{"compound": "the Σ5 (310)[001] symmetric tilt grain boundary in bcc W", "method": "GGA-PBEsol", "remark": "not checked against measurements", "work of separation [J/m²]": 5.93}
{"compound": "second intermediate that forms as the NH2O⁻ ion splits the Si–N bond of an aqueous Si(OH)3-NHSiH3 cluster used to model Si3N4", "system": "3 further explicit waters, etchant at 1 mol/L, associative path; at this point: adduct", "method": "ωB97M-V/SMD//B3LYP-D4", "Si-N Wiberg bond order (bond to the leaving group)": 0.38, "intrinsic atomic orbital charge on the central Si [e]": 1.84, "intrinsic atomic orbital charge on the leaving N [e]": -0.96}
{"compound": "corundum-type Ga2O3", "system": "Si at the Ga position (Si_Ga), charge +1, no free-carrier scattering, 1e20 defects/cm³, averaged over directions", "method": "r2SCAN + T-matrix and Boltzmann transport", "remark": "this method missed its lab check on dopants that give free carriers; the defect's scattering is probably a little low", "lattice thermal conductivity at 200 K [W/(m K)]": 25.5, "lattice thermal conductivity at 400 K [W/(m K)]": 11.2, "lattice thermal conductivity at 600 K [W/(m K)]": 7.33}
{"compound": "bare (110) face of molybdenum", "system": "reaction Mo(NtBu)2(NMe2)2 → Mo(NtBu)2(NMe2)* + NMe2* (Mo(NtBu)2(NMe2)2 = bis(tert-butylimido)bis(dimethylamido)molybdenum) at a full inhibitor layer of trimethoxy(propyl)silane (bound by Si(nPr)(OMe)3 → SiC5H13O2* + CH2O* + ½ H2; 2.0 per nm²), less one molecule per cell,, 1.54 nm² cell, gas at 10 Pa", "method": "transition-state theory on rev-vdW-DF2//r2SCAN+rVV10", "remark": "not checked against measurements; from a constrained structure, not a true saddle; the inhibitors move aside, over an unknown barrier; the top may be a constrained point on the way into the layer; with estimated vibrations", "log10 of the rate constant of the reaction from the adsorbed state in s⁻¹ (250 °C)": -11.5}
{"compound": "OH-terminated amorphous Ta2O5 (4.7 OH nm⁻²)", "system": "reaction O-H* + Hf(MeCp)2Me2 → O-Hf(MeCp)2Me* + CH4 (Hf(MeCp)2Me2 = dimethylbis(methylcyclopentadienyl)hafnium), 1.27 nm² cell", "method": "HSE06-D3(BJ)//r2SCAN+rVV10", "remark": "not checked against measurements; one patch of a glass that a learned potential made; the slab has a lower form", "reaction energy (from the separated reactants to the adsorbed products) [eV]": -3.47, "reaction energy (from the separated reactants to the separated products) [eV]": -3.19, "desorption energy of the gaseous product [eV]": 0.28}
{"compound": "NF2⁺ + H + 2e⁻ channel in electron ionization of gaseous NHF2", "method": "r2SCAN-D4//ωB97X-D3(BJ)", "remark": "not checked against measurements", "thermochemical threshold energy at 0 K [eV]": 14.55}
{"compound": "gas-phase dissociative ionization e⁻ + PHMe → PH⁺ + CH3 + 2 e⁻", "method": "B2GP-PLYP-D3(BJ)//ωB97X-D3(BJ)", "remark": "not checked against measurements", "thermochemical threshold energy at 0 K [eV]": 12.84}
{"compound": "rhombohedral LaAlO3", "space_group": "R-3c", "system": "interstitial Pt", "method": "HSE", "distance from the Pt atom to its nearest neighbour, O (charge +2) [Å]": 1.98, "distance from the Pt atom to its nearest neighbour, O (charge 0) [Å]": 1.92}
{"compound": "bare Mo(110) versus methylated amorphous SiO2 (a model of SiOCH), with 2.8 Si-CH3 and 1.4 OH per nm²", "system": "initial uptake of bis(ethylcyclopentadienyl)ruthenium after the inhibitor acetic acid (100 Pa; a layer with a one-molecule gap in each cell wherever it stays, which leaves SiOCH with none), precursor at 10 Pa", "method": "transition-state theory on optB88-vdW//r2SCAN+rVV10 (no better than guessing on published processes)", "remark": "r2SCAN+rVV10 missed its lab check on sticking probabilities; first steps on ideal surfaces, not a film's selectivity; one patch of a glass that a learned potential made; the limits are for a further step that takes 1 s or no time; the slab may have a lower form; this approach missed its lab check on selectivity; uptake on SiOCH may be too high", "lower limit of log10 of the uptake rate on Mo(110) over that on SiOCH (150 °C)": 13.9, "upper limit of log10 of the uptake rate on Mo(110) over that on SiOCH (150 °C)": 17.6}
{"compound": "adsorbed MoH2 + adsorbed H → adsorbed MoH + adsorbed H2 on Si-terminated Mo3Si(110)", "method": "harmonic transition-state theory on rev-vdW-DF2", "remark": "this method missed its lab check on barriers", "log10 of the forward rate constant in s⁻¹ (200 °C, per site at unit coverages)": 11.6, "log10 of the forward rate constant in s⁻¹ (300 °C, per site at unit coverages)": 11.9, "log10 of the forward rate constant in s⁻¹ (400 °C, per site at unit coverages)": 12.2, "log10 of the backward rate constant in s⁻¹ (300 °C, per site at unit coverages)": 11.7}
{"compound": "amorphous SiO2 surface with 4.1 OH groups per nm²", "system": "band of the O-H stretch of hydrogen-bonded OH bonded to Si (the highest in wavenumber of 3 such; one mode per cell) at the reacting site after the step O-H* + SiMe3(NMe2) → O-SiMe2(NMe2)* + CH4, 1.5 nm² cell", "method": "GGA-PBEsol", "remark": "not checked against measurements; one small patch, and a learned potential made the glass; the product may have lower forms; rough, from few k-points", "infrared intensity (per cell, summed over both in-plane directions) [km/mol]": 1500}
{"compound": "C2H5 dissociation into CH3 and CH2 on the Ni-terminated (100) surface of δ-Ni2Si (lattice axes b < a < c)", "method": "optB88-vdW//rev-vdW-DF2", "remark": "not checked against measurements", "reaction energy (each species adsorbed separately) [eV]": 0.43}
{"compound": "amorphous 3:1:2 indium-gallium-zinc oxide", "system": "O atom (neighbours Ga at 1.87 Å (which has 4 O), Zn at 1.98 Å (4 O), Zn at 1.99 Å (4 O), In at 2.54 Å (4 O); 3.35 Å from the defect) at an O vacancy (charge 0; the missing O was bonded to 2 In and 1 Ga; nearest metals Ga at 1.5 Å, In at 1.8 Å, In at 2.5 Å, Ga at 3.4 Å and Zn at 3.5 Å)", "method": "r2SCAN ΔSCF", "remark": "not checked against measurements; a learned potential made the glass", "core-level O 1s binding-energy shift (relative to its element's mean in the defect-free film) [eV]": 0.41}
{"compound": "gas-phase ion-pair formation e⁻ + BCl(NMe2)2 → BCl(NMe2)⁺ + NMe2⁻ + e⁻", "method": "PBE0-D3(BJ)//ωB97X-D3(BJ)", "remark": "not checked against measurements", "thermochemical threshold energy at 0 K [eV]": 10.66}
{"compound": "abstraction SiHCl3(g) + CH3(g) → SiHCl2(g) + CH3Cl(g)", "method": "PBE0-D3(BJ)//ωB97X-D3(BJ)", "reaction enthalpy at 298 K [kJ/mol]": 101.2}
{"compound": "a-In-Ga-O (cation ratio In:Ga = 1:1)", "system": "In atom (bonded to 6 O; 3.73 Å from the defect) at an O vacancy holding two H (charge 0; as two H on metals; the missing O was bonded to 2 In and 1 Ga; nearest metals Ga at 1.9 Å, In at 2.1 Å, In at 2.2 Å, Ga at 3.6 Å and In at 3.7 Å)", "method": "LAK on r2SCAN geometries", "remark": "such values missed their lab check, which had only other elements; a learned potential made the glass", "quadrupole coupling C_Q of ¹¹⁵In [MHz]": -160}